CH4 adsorption on Si(100)-2×1 with a single Br on each atom of every dimer (molecular adsorption, coverage 0.85 nm⁻²) was studied in HSE06-D3//r2SCAN+rVV10 (remark: not checked against measurements), where its electronic adsorption energy ΔE_ads, exothermic negative equals -0.13 eV.

TaCl5 on clean Pt(111) (molecular adsorption, coverage 0.94 nm⁻²) was studied in r2SCAN+rVV10, where its minimum Ta-Pt distance between adsorbate Ta and surface Pt equals 2.52 Å, its minimum Cl-Pt distance between adsorbate Cl and surface Pt equals 2.40 Å and its largest change in Ta–Cl bond distance upon adsorption equals 0.270 Å.

The Si–vacancy complex (SiLa–VO) in hexagonal lanthanum(III) oxide (charge +1, on the O site with 4 La at 2.37 to 2.45 Å, atom: O with 1 Si at 1.71 Å and 3 La at 2.57 to 2.68 Å, 1.7 Å from the defect) was studied in r²SCAN, where its QTAIM atomic charge of O in the ground state equals -1.55 e and its change in O Bader charge relative to the perfect crystal equals -0.19 e.

Within HISS, an O vacancy near the interface of amorphous ZrO2 on amorphous Al2O3 (1.9 Å into the amorphous Al2O3 from interface 1) (remark: one site in one model; a metastable level in HSE06; includes a wider rearrangement of the stack; the same calculation in HSE06 missed its lab check) is found to have a trap energy ET − EV for the +1/0 transition, with respect to the a-ZrO2 valence band of 3.60 eV.

The band of the Si-O stretch of OH bonded to Si (the lower in wavenumber of 2 such; 2 modes per cell) at the reacting site after the step O-H* + Si(nPr)(OMe)3 → O-Si(OMe)3* + C3H8 on amorphous SiO2 with 4.1 OH per nm² (1.5 nm² cell) was studied in r2SCAN+rVV10 (remark: one small patch, and a learned potential made the glass; the product may have lower forms), where its d_avg of the bonds involved in the stretching mode equals 1.624 Å, its Cartesian force constant of the bonded pair projected onto the bond axis equals 26.4 eV/Å² and its portion of the band attributable to the stated motion equals 61 %.

splitting of Rh(CH2CHCH2)(CO)2* into Rh(CH2CHCH)(CO)2* and H* on Si-terminated RhSi(011) in the MnP structure type, indexed with b < a < c, precovered by 12.6 Si per square nanometre (periodic surface cell of 1.58 square nanometres) was studied in rev-vdW-DF2 (remark: this method missed its lab check on clean surfaces' barriers; the surface itself rearranges; the search may have missed a lower arrangement of the layer), where its apparent activation energy relative to the gas-phase reactant equals -0.69 eV.

A W substitutional on Hf (WHf) in ordered Hf0.5Zr0.5O2 (Pc) (polar orthorhombic phase, Hf and Zr in alternate (001) planes, charge -1, spin 3/2, about C1 symmetry, nucleus: O with 2 Zr at 2.11 to 2.24 Å, 1 W at 2.21 Å and 1 Hf at 2.24 Å, 2.21 Å from the atom with the most spin) was studied in r2SCAN on HSE06 geometries, where its ¹⁷O quadrupole coupling constant equals -1.84 MHz and its Voronoi spin population of the atom equals 0.073 electrons.

A Si atom (in Cl5Si2; bonded to 2 Cl and Si, and to 2 O of the surface) of the adsorbed product of the step O-H* + Si2Cl6 → O-Si(SiCl3)Cl2* + HCl (SiCl3 = trichlorosilyl) on hydroxylated β-Ga2O3(010), with 5.8 terminal OH and 5.8 bridging OH per nm² (coverage 0.73 per nm²) was studied in r2SCAN+rVV10 (remark: the product may have lower forms), where its min. Si-Cl bond distance equals 2.08 Å, its distance from Si to its farthest bonded Cl neighbor equals 2.32 Å, its Si-Si bond distance equals 2.34 Å, its shortest adsorbate–surface Si–O distance equals 1.65 Å, its longest Si–O(surf) bond length equals 1.80 Å and its height above the topmost non-hydrogen atom of the adsorbate-free surface equals 0.9 Å.

The recoil ejection of Nb from the surface of clean Nb(100) surface (topmost Nb atom kicked along the outward surface normal, bonded by 9 Nb-Nb bonds, 0.87 nm² supercell, T = 0 K) was studied in r²SCAN, where its average Nb-Nb bond length to the surface before the kick equals 3.05 Å, its q_Bader of the kicked Nb (before the kick) equals -0.10 e and its avg. Bader charge (bonded Nb neighbors, pre-kick) equals -0.03 e.

a freestanding (111)-oriented cubic fluorite CeO2 (Fm-3m) film 5 cation layers thick (51 Å² surface cell, 5 HF added to each of the top and bottom faces) was studied in one-shot HSE06 on r2SCAN+rVV10 orbitals and geometries (remark: this method missed its lab check; some molecules are loosely bound and turn easily; sensitive to the arrangement of H; the k-mesh can miss a band edge), where its ionisation energy from the bulk band edge (mean of both faces) equals 8.59 eV.

Within PBEsol, polar orthorhombic (Pca21) HfO2 with La on 3.12% of the cation sites and V on 3.12% of the cation sites (stress-free, one quasi-random Hf30LaVO64 cell, single domain, axis 1 the long one and 3 along the polarization as counted from fluorite) (remark: not checked against measurements) is found to have an elastic constant C44 of 82 GPa, an elastic constant C55 of 75 GPa and an elastic constant C66 of 114 GPa.

The Si–Si complex (SiZr–SiZr) in m-zirconium oxide (charge -1, spin 1/2, about C1 symmetry, nucleus: Zr with 7 O at 2.02 to 2.29 Å, 3.26 Å from the atom with the most spin) was studied in HSE06 (remark: hardly checked against measurements for such a metal; this charge is never the stable one; much of the isotropic part may be the PAW potential's error; the isotropic part is numerically unsure by about 3 MHz; the orbital term is left out, and may be large; the isotropic part lacks core polarization), where its isotropic component of the ⁹¹Zr hyperfine tensor equals 19.7 MHz.

A surface Hf atom (bonded to 6 O, and to N of the adsorbate; 1.4 Å below the adsorbate-free surface's top heavy atom; one of 2 alike) beside intact adsorbed benzotriazole on clean monoclinic HfO2(-111) surface (θ = 0.76 nm⁻²) was studied in HSE06 ΔSCF on r2SCAN+rVV10 geometries (remark: its lab check passed, but had no case like this; its calibration, in a metal, may not carry over; at best metastable, as a reacted form is lower; less sure for a transition metal in a compound), where its EB(Hf 4f7/2) (adsorbate-free surface E_vac = 0, calibrated to one experimental line) equals 21.68 eV.

Within r2SCAN ΔSCF on HSE06 geometries, a Si atom (bonded to 2 N at 1.81 to 1.85 Å and 2 Si at 2.25 to 2.32 Å; 1.1 Å from the defect's centre; 3.7 Å into the amorphous Si3N4 from the interface at the N face (000-1) of Al0.25Ga0.75N) at an N vacancy (charge -1; 3.7 Å into the amorphous Si3N4 from the interface at the N face (000-1) of Al0.25Ga0.75N) in a stack of Si3N4/Al0.25Ga0.75N (polar faces) (remark: atoms' shifts narrowly missed their lab check; one small model of the interface; the frozen core made Si's shifts 12% too large in test molecules) is found to have a Si 2p binding energy shift with respect to the same atom without the defect of -1.76 eV.

A Si atom (bonded to 3 O at 1.63 to 1.65 Å and 1 Si at 2.37 Å; 1.4 Å from the defect's centre; 5.6 Å into the amorphous SiO2 from the interface) at an O vacancy (charge 0; 5.7 Å into the amorphous SiO2 from the interface) in a stack of a-SiO2-coated a-InGaZnO4 (model structure 2) was studied in r2SCAN ΔSCF on HSE06 geometries (remark: atoms' shifts narrowly missed their lab check; one small model of the interface; the frozen core made Si's shifts 12% too large in test molecules), where its core-level shift (CLS) of Si 2p from its mean binding energy inside the pristine (defect-free) amorphous SiO2 equals -0.43 eV.

Within DD-r2SCAN, a Pd substitutional on Al (PdAl) in aluminium nitride (net spin moment: 1 μB for charge +2, 2 μB for charge +1) (remark: such values missed their lab check) is found to have a vertical emission energy for radiative capture of an electron by the defect in charge state +2 of 5.47 eV and a vertical photoionisation energy for hole release from charge state +2 of 1.18 eV.

The ligand transfer F* + HBr → Br* + HF, which hands Br to a top Ga atom (originally bonded to 5 F) on GaF3(01-12), fivefold site (in-plane supercell area: 2.01 nm2) was studied in rev-vdW-DF2//r2SCAN+rVV10 (remark: r2SCAN+rVV10 missed its lab check on barriers; a higher saddle may lie on the way; a lower path may exist; the saddle covers only a later part of the step), where its energy barrier from the start of the reaction path equals 0.71 eV, its transition-state energy vs. reactants at infinite separation equals -0.29 eV and its overall activation barrier including product desorption (maximum energy increase from any state to a subsequent one) equals 1.19 eV.

The B–Ga complex (BGa–GaAs) in gallium monoarsenide (charge -1, spin 1/2, about Cs symmetry, nucleus: Ga with 1 Ga at 2.43 Å and 3 As at 2.48 to 2.50 Å, 2.43 Å from the atom with the most spin) was studied in r2SCAN on HSE06 geometries (remark: rough, as it's sensitive to the k-mesh; the isotropic part lacks core polarization; in a test radical the isotropic part was over 25% off the all-electron value), where its Fermi contact term for ⁶⁹Ga equals -40.7 MHz and its anisotropic part (A∥ − a_iso)/2 of the ⁶⁹Ga hyperfine interaction equals 0.25 MHz.

Within r2SCAN+rVV10, a single Al adatom on monolayer h-BN under 1.5% of biaxial tension (remark: this method missed its lab check on barriers) is found to have an adatom migration barrier for hopping in the most favourable direction of 0.042 eV.

an O vacancy complexed with 2 H near the Al2O3/Ga-terminated GaAs(001) heterointerface (0.1 Å into the amorphous Al2O3 from interface 1, the upper cation-terminated (001) face of GaAs against Al2O3) was studied in HISS (remark: one site in one model; a metastable level in HSE06; the passivant doesn't stay bonded at the defect; includes a wider rearrangement of the stack; the same calculation in HSE06 missed its lab check), where its E(+4/+3) − EV, with EV of GaAs equals 0.76 eV and its E(+3/+2) − EV, with EV of GaAs equals 0.27 eV.

Within PBEsol on r2SCAN geometries, Sc migration by the vacancy mechanism in RuAl (Pm-3m) (starting from Sc on Ru's site and a vacancy of Ru, whose lowest pair has Sc moved to Al's site) (remark: the same calculation in r2SCAN missed its lab check; an upper bound) is found to have an activation energy for diffusion with a frozen-in vacancy concentration of 2.13 eV.

The ligand transfer F* + Hhfac → hfac* + HF, which hands hfac to a top Si atom (originally bonded to 3 N and 1 F) on β-Si3N4(0001) facet functionalized with F at 6.0/nm² and NH at 6.0/nm² (in-plane supercell area: 1.50 nm2) was studied in ωB97M-V//r2SCAN+rVV10 (remark: not checked against measurements; the product has a lower form), where its overall reaction energy, separated reactants to separated products equals 0.80 eV and its energy change on desorption of the gaseous product equals 0.52 eV.

the aqueous-phase oxidation of SiH2F-SiH3 (a model cluster for silicon) by HO2⁻ at the Si-Si bond (3 additional explicit water molecules, 1 M etchant, stepwise oxidation) was studied in DLPNO-CCSD(T)/CBS//B3LYP-D4 plus ωB97M-V/SMD solvation (remark: this method missed its lab check), where its activation free energy at 25 °C (largest rise from the reactants or any earlier minimum) equals 20.5 kJ mol⁻¹ and its log10 k (Eyring, per bond, k in s⁻¹, 25 °C, 1 M etchant) equals 9.2.

The band of the Al-F stretch of F bonded to two Al (mixed with the symmetric Al-F stretch of F bonded to two Al; motion of the slab's own bonds; 20 modes per cell) on fluorinated α-Al2O3(0001), with 15.3 bridging F per nm² (slab model with a cell area of 1.4 nm²) was studied in rev-vdW-DF2 (remark: such values missed their lab check in r2SCAN+rVV10), where its intensity-weighted harmonic frequency ΣI_iω_i/ΣI_i equals 635 cm^-1.

Within PBEsol, the band of the C-C stretch of CH2 bonded to C and Ru (mixed with the C-C stretch of CH3 bonded to C; one mode per cell) at the reacting site after the step Ru(dmbd)(CO)3 → Ru(dmbd)(CO)2* + CO* (dmbd = 2,3-dimethylbutadiene) on clean Mo(110) surface (slab model with a cell area of 1.1 nm²) (remark: not checked against measurements; the product may have lower forms) is found to have an IIR per cell (E ⊥ surface) of 0.0 km/mol.

Within r2SCAN with half a core hole, an O atom (neighbours Ga at 1.87 Å (which has 5 O), Ga at 2.06 Å (5 O), In at 2.24 Å (5 O), In at 2.51 Å (6 O)) in amorphous oxide of In and Ga in the atomic ratio 1:2 (defect-free, melt-quenched sample 5, broadened by 1 eV, energy scale aligned to the experimental peak of ZnO) (remark: such values missed their lab check; a learned potential made the glass) is found to have an oxygen K-edge XAS onset (0.25 Mb cross-section threshold) of 532.19 eV, a centroid energy of the O K-edge absorption spectrum between 528 and 548 eV of 538.62 eV and an energy of the absorption maximum in the single-peaked O K-edge spectrum of 536.1 eV.

An ordered monolayer of the alkyne C20H38 (R-C≡CH → RCC* + ½ H2, R = octadecyl) on bare Rh(111) surface (4.6 molecules/nm², 2 per cell) was studied in optB88-vdW on rev-vdW-DF2 geometries (remark: not checked against measurements; noisy by about 0.05 eV), where its work function of the bare surface equals 5.46 eV.

Within r2SCAN+rVV10, a single Co adatom on two layers of pseudomorphic Re on Ru(0001) (remark: the added element's arrangement is assumed) is found to have a dTS(ad–Re), shortest, lowest-barrier hop of 2.42 Å, an adatom height at the transition state of the easiest hop, relative to the clean surface's outermost atom of 1.98 Å, a Bader charge in the transition state (TS) of the easiest hop of 0.15 e and an absolute Hirshfeld spin moment of the adatom at the saddle point of the easiest hop of 2.10 Bohr magnetons.

Within HSE06//r2SCAN+rVV10, the removal of one surface atom as GaF3(g) on GaN(10-10) with Ga–F and N–H capping, one per top atom, after 2.0 N per nm² have each given way to 3 F (in-plane supercell area: 0.99 nm2) (remark: not checked against measurements; a rebuilt layer, which a real surface needn't reach; an upper bound) is found to have a removal energy of the most easily removed site found, with surface species providing any ligands of 1.45 eV.

Within rev-vdW-DF2, the band of the antisymmetric C-H stretch of CH2 bonded to two C (2 modes per cell) at the reacting site after the step Ru(EtCp)2 → C14H17Ru* + H* (Ru(EtCp)2 dissociates at a C-H bond of an ethyl's CH3) on bare Ir(111) (1.0 nm² cell) (remark: such values missed their lab check in r2SCAN+rVV10; the product may have lower forms) is found to have an intensity-weighted harmonic frequency ΣI_iω_i/ΣI_i of 2924 cm^-1.

Si-N bond breaking in silicon nitride (modeled by the cluster Si(OH)F2-NHSiH3) by an aqueous F⁻/NH4⁺ etchant (1 M pre-complexed etchant, +3 explicit H2O, associative route) was studied in PBE0-D3(BJ)/SMD//B3LYP-D4 (remark: this method missed its lab check; in ωB97M-V/SMD it lies below a neighboring minimum, so is no barrier from that side), where its G_rel of the 3rd TS (H transfer, T = 25 °C, zero at separated reactants) equals 8.9 kJ mol⁻¹.

the reaction CHOH* → HCO* + H* on Si/Ti-terminated Ti5Si3(0001) was studied in r2SCAN+rVV10//rev-vdW-DF2 (remark: not checked against measurements; run without spin, with rev-vdW-DF2's change with spin added; the program warned about an electronic state), where its reaction energy relative to isolated adsorbed species, without coadsorbate interactions equals -2.40 eV.